Calculations on a slab cut parallel to the (0001) plane of Mg3Bi2 (~14 Å thick) with r2SCAN yield an E_vac − E_VBM of 5.33 eV. Calculations on the neutral H interstitial (H_{i}) in UAsS (P4/nmm) (24-atom host supercell, chemical potentials taken from the elemental phases) with HSE06 (remark: doubtful: it includes the strain energy of another functional's geometry) yield a defect formation enthalpy ΔH_f of 0.92 eV. With LDA, we obtain for Ni at the Al position (Ni_{Al}) in D0c Pt3Al (25% Ni doping) a DOS near E_F (about ±0.4 eV) of 0.915 states/eV per atom, a spin polarisation in the vicinity of the Fermi level of -9.26 %, a net magnetic moment of the simulation cell (spin only) of 0.810 Bohr magnetons and a highest spin magnetic moment among all atomic sites of 0.466 Bohr magnetons. With r2SCAN, we obtain for As at the Si position (As_{Si}) (site 2 of 4) in Ba2Mg3Si4 (P-1) (1 of 16 replaced) a DOS near E_F (about ±0.4 eV) of 0.235 states/eV per atom. With r2SCAN, we obtain for a neutral Pd monovacancy (V_{Pd}) in La2PdCu3 (Fmmm) (36-atom simulation cell) a DOS near E_F (about ±0.4 eV) of 0.610 states/eV per atom. Calculations on a neutral P monovacancy (V_{P}) (9-fold site) in CaRu6P4 (P-6m2) (33-atom host supercell, chemical potentials taken from the elemental phases) with PBEsol yield a defect formation enthalpy ΔH_f of 5.51 eV. With optB88-vdW, we obtain for Hf5TiN5 (C2/m) (remark: doubtful: it includes the strain energy of another functional's geometry) a formation energy of -1.91 eV per atom. Calculations on the (100) V8Ir surface (I4/mmm) (8.9 Å slab) with r2SCAN+SOC (remark: doubtful: it includes the strain energy of another functional's geometry) yield a specific surface energy of 3.16 J/m2. With r2SCAN+SOC, we obtain for Cl at the Te position (Cl_{Te}) (site 2 of 2) in ordered ZnS0.75Te0.25 (R3m) (1 of 6 replaced) (remark: doubtful: it includes the strain energy of another functional's geometry) a substitution energy of 0.27 eV. Calculations on the (10-10) TaWCo4 surface (P-3m1) (8.1 Å slab) with PBEsol yield a specific surface energy of 3.20 J/m2. Calculations on the (010) surface of Pb5S2SeTe2 (Imm2) (12.4 Å film) with HSEsol yield a calculated direct band gap of 1.564 eV. Calculations on a 2D slab of HfSSe (C2/c) (2-layer) with HSE12s yield an E_vac − E_VBM of 6.56 eV. With r2SCAN+SOC, we obtain for the (110) Ta2WMo6 surface (C2/m) (8.4 Å slab) (remark: doubtful: it includes the strain energy of another functional's geometry) a specific surface energy of 3.37 J/m2. With r2SCAN+D3(BJ)+SOC, we obtain for the (110) MgHfPtZn surface (F-43m) (9.1 Å slab) a DOS near E_F (about ±0.2 eV) of 0.550 states/eV per atom. With LDA, we obtain for the (010) Ga2AlB2P5 surface (Cm) (5.3 Å slab) (remark: doubtful: it includes the strain energy of another functional's geometry) a specific surface energy of 1.19 J/m2. Calculations on FeRuP2 (C2) with PBEsol yield a cell volume per atom of 12.4 Å³/atom. Calculations on a 2D slab of Sn2NiF6 (P-3) (2-layer) with HSE06 yield an E_vac − E_VBM of 7.57 eV. With r2SCAN, we obtain for Mg4ZnGa (P4/mmm) a lattice constant a of 3.228 angstrom, a c-axis length of 11.29 angstrom, a density ρ of 3.281 g/cm³, a nearest-neighbor distance averaged over all atoms of 2.855 angstrom and a minimum distance between any two atoms of 2.841 angstrom. With PET-MAD-S 1.6 (machine-learned potential), we obtain for a neutral W vacancy in TaW2Mo5 (I4/mmm) (32-atom cell, from the pure elements) a defect formation enthalpy ΔH_f of 3.38 eV. With r2SCAN+SOC, we obtain for the (110) Ti2MoAu surface (P4/mmm) (9.1 Å slab) an electron work function of 4.38 eV. Calculations on a neutral Pb monovacancy (V_{Pb}) in a sheet of In2PbF4 (28-atom simulation cell) with r2SCAN+rVV10 (remark: doubtful) yield an E_vac − E_VBM of 5.32 eV. With HSE06+D3, we obtain for Sn2PtSe4S2 (C2/m) a calculated band gap of 1.36 eV. Calculations on W2MoTe6 (P-6m2) with r2SCAN+rVV10 yield a lattice constant a of 3.538 angstrom and a c-axis length of 22.04 angstrom. As measured, undoped MgSiP2 (chalcopyrite, I-42d) has a band gap of 2.03 eV (298 K, pseudodirect, E perpendicular to c, photoconductivity). With r2SCAN+rVV10, we obtain for Pd at the Si position (Pd_{Si}) in chalcopyrite MgSiP2 (I-42d) (1 of 16 replaced) (remark: doubtful) a calculated width of the largest electronic gap close to E_F of 0.461 eV.